First-principles data

| crystal | symmetry | system | theory | remark | result |
|---|---|---|---|---|---|
| ordered Mg0.5Zn0.5Se | P-4m2, tetragonal | Sb-for-Se substitution, ordered alloy, elemental reference states for all atomic chemical potentials | r2SCAN+rVV10 with HSE06 band edges | not checked against measurements | formation energy (E_F = E_g/2) 3.14 eV; defect charge state q (E_F at midgap) 0.00 e |
| ordered AlSb0.125As0.875 | F-43m, cubic | N-for-Sb substitution, ordered alloy, elemental reference states for all atomic chemical potentials | rev-vdW-DF2 with HSE06 band edges | not checked against measurements | formation energy (E_F = E_g/2) -1.59 eV; defect charge state q (E_F at midgap) 0.00 e |
| BiSbTe3 | P2/m | Ba on Bi's site, an ordered alloy, with the pure elements as reservoirs | HSE06 | an unsure finite-size correction; not checked against measurements | formation energy (E_F = E_g/2) -2.75 eV; defect charge state q (E_F at midgap) -1 e; charge-state -1 formation energy (E_F at the VB maximum) -2.43 eV |
| As2Se3 (arsenic(III) selenide) | C2/m, monoclinic | Li-for-As substitution, 4i Wyckoff site, 6 Se neighbours, mean distance 2.68 Å, chemical potentials set to the elemental phases | rev-vdW-DF2 with HSE06 band edges | not checked against measurements | formation energy (E_F = E_g/2) -1.27 eV; defect charge state q (E_F at midgap) -2 e |
| ordered Ga0.125Al0.875N | Cm, monoclinic | K-for-Al substitution, ordered alloy, Wyckoff position 2a, coordinated by 4 N at an average distance of 1.90 Å, chemical potentials referenced to the elemental phases | rev-vdW-DF2 with HSE06 band edges | a lower state may be missing; not converged with the cell's size; not checked against measurements | formation energy (E_F = E_g/2) 7.98 eV; defect charge state q (E_F at midgap) -2 e |
| wurtzite beryllia | P63mc, hexagonal | Nb-for-Be substitution, using elemental reference phases for the atomic chemical potentials | rev-vdW-DF2 with HSE06 band edges | not converged with the cell's size; not checked against measurements | formation energy (E_F = E_g/2) 7.62 eV; defect charge state q (E_F at midgap) 1 e |
| ordered Ga0.875Al0.125As | F-43m, cubic | Pt interstitial defect, ordered alloy, elemental reference states for all atomic chemical potentials | rev-vdW-DF2 with HSE06 band edges | a lower state may be missing; not checked against measurements | formation energy (E_F = E_g/2) 1.78 eV; defect charge state q (E_F at midgap) 0.00 e |
| macedonite (lead titanium oxide) | - | Be-for-Pb substitution, using elemental reference phases for the atomic chemical potentials | r2SCAN with HSE06 band edges | not checked against measurements | formation energy (E_F = E_g/2) -1.48 eV; defect charge state q (E_F at midgap) 0.00 e |
| CuAu-I Ga0.5Al0.5As | - | Co-for-Ga substitution, ordered alloy, elemental reference states for all atomic chemical potentials | HSE06 | a hybrid suits this metal reservoir poorly; not checked against measurements | formation energy (E_F = E_g/2) 0.65 eV; defect charge state q (E_F at midgap) -1 e; charge-state 0 formation energy (E_F at the VB maximum) 1.37 eV; charge-state -1 formation energy (E_F at the VB maximum) 1.57 eV |
| HfO2 (hafnium dioxide) | P42/nmc, tetragonal | Ir-for-Hf substitution, using elemental reference phases for the atomic chemical potentials | rev-vdW-DF2 with HSE06 band edges | not checked against measurements | formation energy (E_F = E_g/2) 10.38 eV; defect charge state q (E_F at midgap) -1 e |
| LiNbO3-type lithium metatantalate | - | Cu interstitial defect, using elemental reference phases for the atomic chemical potentials | rev-vdW-DF2 with HSE06 band edges | a lower state may be missing; the guest may have taken a host atom's site; not checked against measurements | formation energy (E_F = E_g/2) 1.42 eV; defect charge state q (E_F at midgap) 1 e |
| ZrSiO4 (zirconium orthosilicate) | I41/amd, tetragonal | Pb-for-Zr substitution, using elemental reference phases for the atomic chemical potentials | HSE06 | a hybrid suits this metal reservoir poorly; not checked against measurements | formation energy (E_F = E_g/2) 9.49 eV; defect charge state q (E_F at midgap) 0.00 e; charge-state 0 formation energy (E_F at the VB maximum) 9.49 eV; charge-state -1 formation energy (E_F at the VB maximum) 12.98 eV; charge-state -2 formation energy (E_F at the VB maximum) 16.47 eV |
| rhombohedral barium titanium oxide | - | Sc-for-Ti substitution, using elemental reference phases for the atomic chemical potentials | rev-vdW-DF2 with HSE06 band edges | not checked against measurements | formation energy (E_F = E_g/2) 0.19 eV; defect charge state q (E_F at midgap) -1 e |
| ordered Mg0.125Zn0.875Se | F-43m, cubic | Bi-for-Mg substitution, ordered alloy, elemental reference states for all atomic chemical potentials | r2SCAN with HSE06 band edges | not checked against measurements | formation energy (E_F = E_g/2) 3.45 eV; defect charge state q (E_F at midgap) 1 e |
| rhombohedral bismuth triselenide | R-3m, rhombohedral | Ba-for-Bi substitution, using elemental reference phases for the atomic chemical potentials | rev-vdW-DF2 with HSE06 band edges | not checked against measurements | formation energy (E_F = E_g/2) -2.58 eV; defect charge state q (E_F at midgap) -1 e |
| ordered Mg0.5Zn0.5O | Pmc21, orthorhombic | Pd-for-Mg substitution, ordered alloy, elemental reference states for all atomic chemical potentials | rev-vdW-DF2 with HSE06 band edges | not checked against measurements | formation energy (E_F = E_g/2) 6.93 eV; defect charge state q (E_F at midgap) 1 e |
| magnesium aluminum oxide spinel | Fd-3m, cubic | W-for-Al substitution, using elemental reference phases for the atomic chemical potentials | HSE06 | a hybrid suits this metal reservoir poorly; not checked against measurements | formation energy (E_F = E_g/2) 5.41 eV; defect charge state q (E_F at midgap) 1 e; charge-state +3 formation energy (E_F at the VB maximum) -3.02 eV; charge-state +2 formation energy (E_F at the VB maximum) -1.09 eV; charge-state +1 formation energy (E_F at the VB maximum) 1.82 eV; charge-state 0 formation energy (E_F at the VB maximum) 5.86 eV |
| ordered GeSe0.25S0.75 | P-1, triclinic | Si-for-Se substitution, ordered alloy, elemental reference states for all atomic chemical potentials | r2SCAN+rVV10 with HSE06 band edges | not checked against measurements | formation energy (E_F = E_g/2) 2.24 eV; defect charge state q (E_F at midgap) -2 e |
| luzonite Ga3AlAs4 | P-43m | Si on As's site, an ordered alloy, with the pure elements as reservoirs | HSE06 | not checked against measurements | formation energy (E_F = E_g/2) 1.41 eV; defect charge state q (E_F at midgap) -1 e; charge-state 0 formation energy (E_F at the VB maximum) 2.00 eV; charge-state -1 formation energy (E_F at the VB maximum) 2.24 eV |
| ordered Ga0.25Al0.75P | P-43m, cubic | Ca-for-Al substitution, ordered alloy, elemental reference states for all atomic chemical potentials | HSE06 | not checked against measurements | formation energy (E_F = E_g/2) 1.30 eV; defect charge state q (E_F at midgap) -1 e; charge-state -1 formation energy (E_F at the VB maximum) 2.45 eV |
| Zn4SeS3 | P-43m | Ge on Zn's site, an ordered alloy, with the pure elements as reservoirs | HSE06 | not checked against measurements | formation energy (E_F = E_g/2) 2.69 eV; defect charge state q (E_F at midgap) 0.00 e; charge-state +2 formation energy (E_F at the VB maximum) -0.24 eV; charge-state 0 formation energy (E_F at the VB maximum) 2.69 eV |
| ordered Ga0.5Al0.5Sb | P-4m2, tetragonal | Sc-for-Al substitution, ordered alloy, elemental reference states for all atomic chemical potentials | HSE06 | a hybrid suits this metal reservoir poorly; not checked against measurements | formation energy (E_F = E_g/2) -0.11 eV; defect charge state q (E_F at midgap) 0.00 e; charge-state 0 formation energy (E_F at the VB maximum) -0.11 eV |
| ordered Ga0.75Al0.25P | P-43m, cubic | Mn interstitial defect, ordered alloy, elemental reference states for all atomic chemical potentials | HSE06 | a lower state may be missing; a hybrid suits this metal reservoir poorly; not checked against measurements | formation energy (E_F = E_g/2) 1.40 eV; defect charge state q (E_F at midgap) 2 e; charge-state +2 formation energy (E_F at the VB maximum) -0.89 eV; charge-state +1 formation energy (E_F at the VB maximum) 0.43 eV; charge-state 0 formation energy (E_F at the VB maximum) 2.41 eV |
| greenockite (cadmium(II) sulfide) | - | Be-for-Cd substitution, using elemental reference phases for the atomic chemical potentials | r2SCAN+rVV10 with HSE06 band edges | not checked against measurements | formation energy (E_F = E_g/2) -0.40 eV; defect charge state q (E_F at midgap) 0.00 e |